VIrRhCo [Pmmm] (under 2 GPa) was studied in GGA-PBEsol, where its density of states within about 0.2 eV of the Fermi level equals 0.608 states/eV per atom and its mean Fermi velocity equals 4.156 10⁵ m/s.
Within r2SCAN meta-GGA, WNi$_7$ [Fm-3m] (+1.6% uniaxial deformation along [111]) is found to have a density of states within about 0.2 eV of the Fermi level of 0.843 states/eV per atom and a spin polarisation near the Fermi level of -43.57 %.
Within HISS, Y$_3$PdNiCuSi$_3$ [P-6] (ε$_{biax}$ = +2.4% in the (0001) plane) is found to have a density of states within about 0.2 eV of the Fermi level of 0.207 states/eV per atom, an energy relative to the unstrained cell of 10.62 meV/atom and a mean in-plane stress, positive in tension of 3.996 GPa.
Within HSE06 hybrid DFT, Cu3Au-type TiPt$_3$ (-1% uniaxial deformation along [001]) is found to have a density of states within about 0.2 eV of the Fermi level of 0.218 states/eV per atom, a mean Fermi velocity of 3.600 10⁵ m/s, an energy relative to the unstrained cell of 1.160 meV/atom and a uniaxial stress, positive in tension of -2.527 GPa.
Within GGA-PBEsol, TiMoCN [P4/mmm] is found to have a density of states within about 0.2 eV of the Fermi level of 0.505 states/eV per atom, a mean Fermi velocity of 6.174 10⁵ m/s, a shear modulus (Hill average) of 158.2 GPa, a Young's modulus (Hill average) of 408.0 GPa, an elastic constant C11 of 478.1 GPa and an elastic constant C12 of 348.8 GPa.
Within r2SCAN meta-GGA, Sc$_4$RhCo$_3$ [P4/mmm] is found to have a density of states within about 0.2 eV of the Fermi level of 0.423 states/eV per atom.
Ir$_3$Si$_2$ [P-3m1] (ε$_{biax}$ = -2% in the (0001) plane) was studied in LDA (VWN), where its density of states within about 0.2 eV of the Fermi level equals 0.210 states/eV per atom.
TiIr [P4/mmm] (shear strain of +5.4% between the [001] and [100] directions) was studied in N12, where its density of states within about 0.2 eV of the Fermi level equals 0.992 states/eV per atom, its mean Fermi velocity equals 4.232 10⁵ m/s, its energy relative to the unstrained cell equals 9.272 meV/atom and its shear stress equals 3.860 GPa.
Within rev-vdW-DF2, NbZrVS$_6$ [P3m1] is found to have a density of states within about 0.2 eV of the Fermi level of 0.449 states/eV per atom, a spin polarisation near the Fermi level of 33.13 % and a largest spin moment on one atom of 1.080 μB.
EuZnSbF [P4/nmm] (shear strain of +0.75% between the [001] and [100] directions) was studied in v2-sregTM, where its density of states within about 0.2 eV of the Fermi level equals 2.134 states/eV per atom, its spin polarisation near the Fermi level equals 98.85 % and its largest spin moment on one atom equals 6.554 μB.
Cu$_4$Ga$_3$Sn$_3$ [P3m1] was studied in r2SCAN meta-GGA (remark: doubtful), where its density of states within about 0.2 eV of the Fermi level equals 0.259 states/eV per atom.
La$_4$Ag$_2$PbGa [R-3m] was studied in GGA-PBEsol, where its density of states within about 0.2 eV of the Fermi level equals 0.982 states/eV per atom.
Y3SnC [Pm-3m] was studied in TM, where its density of states within about 0.2 eV of the Fermi level equals 0.437 states/eV per atom.
Within GGA-PBEsol, Ti3FeS6 [R-3] is found to have a density of states within about 0.2 eV of the Fermi level of 0.496 states/eV per atom.
Within r2SCAN meta-GGA, LaRhIn$_4$Si$_2$ [P4/mmm] is found to have a density of states within about 0.2 eV of the Fermi level of 0.291 states/eV per atom, a shear modulus (Hill average) of 28.52 GPa, a Young's modulus (Hill average) of 76.73 GPa, an elastic constant C11 of 108.3 GPa, an elastic constant C12 of 72.63 GPa and an elastic constant C13 of 64.09 GPa.
Within r2SCAN meta-GGA, BaPtIrGa$_2$ [I-4m2] is found to have a density of states within about 0.2 eV of the Fermi level of 0.380 states/eV per atom.